At the r2SCAN+rVV10 level, Cu3RuTi6 (P4mm, no. 99) shows a calculated band gap of 0.00 eV.
At the DFT (r2SCAN) level, double perovskite Cs2BiInBr6 (Fm-3m) shows a V/N of 41.2 Å³/atom.
At the hybrid DFT (HSE06) level, Na2WO4 (I-42d) shows an E_f of -2.15 eV/atom. Measurements on Na2WO4 (cubic, Fd-3m) find a formation enthalpy of -1547 kJ/mol, or -2.291 eV/atom (298 K).
According to DFT (r2SCAN), Os2Li2B (P6_3/mmc, no. 194) has a V/N of 13.2 Å³/atom.
At the r2SCAN+U level, CoO2 (cobalt(IV) oxide) (Pnnm, no. 58) shows a largest local moment of 0.36 μB, a saturation magnetic polarisation J_s of 0.47 T, a magnitude of the spin polarisation P at the Fermi energy of 100 % and an energetic preference for ferromagnetism over the lowest-lying alternative ordering of 27.4 meV per magnetic atom.
At the r2SCAN+U fit to orders level, BaFe2O4 (barium monoferrite) (Ima2, no. 46) (transition: Néel) shows a Curie–Weiss temperature Θ_CW from exchange parameters fitted to magnetic orderings of -1331 K, a magnon band width W_mag (fit to spin configurations) of 132 meV and a magnon velocity from energy mapping of 36.6 km/s.
At the DFT-PBE level, BeLuSi (P6_3/mmc, no. 194) shows a theoretical density of 7.19 g/cm3, a decomposition energy (negative if stable) of -66 meV per atom, a crystal binding energy relative to isolated atoms of 4.77 eV/atom and a N(E_F) of 0.39 per eV per atom.
At the DFT (r2SCAN) level, Cr5CsTe8 (C2/m, no. 12) shows a V/N of 28.2 Å³/atom.
At the DFT (r2SCAN) level, MgNiGa2 (Fm-3m) shows a V/N of 14.4 Å³/atom.
According to DFT (r2SCAN), FeSbSe (Pmn21) has a V/N of 18.9 Å³/atom.
According to rev-vdW-DF2, alpha-BiB3O6 (C2) has a theoretical density of 4.97 g/cm3 and a decomposition energy (negative if stable) of 34 meV per atom. Measurements on it find a density of 4.9 g/cm³.
According to HSE06+D3, CuSbSCl2 (Cmc2_1, no. 36) has an E_f of -0.64 eV/atom.